DFT results

phenol adsorbed on α-cristobalite SiO2(101) with 2.4 OSiMe3 and 2.4 OH per nm², coverage 0.61 per nm², intact; r2SCAN+rVV10 (remark: not checked against measurements; distant slab atoms move, so it may depend on the cell's size; one of several forms of this termination); E_ads (negative for stable adsorption): -0.92 eV